DFT results

We ran r²SCAN shifted to the HSE06 gap on Ba₈SrCa₃W₄O₂₄ (P1̄) and found that its direct absorption onset at α = 1 μm⁻¹ is 4.74 eV, its computed blueshift of the absorption onset from the bandgap is 0.38 eV, its direct absorption onset at α = 10 μm⁻¹ is 4.90 eV, its direct absorption coefficient at 589 nm is 0.00 per μm and its maximum theoretical PV efficiency for a 0.5-micrometer-thick absorber (direct absorption only) is 0.0 %.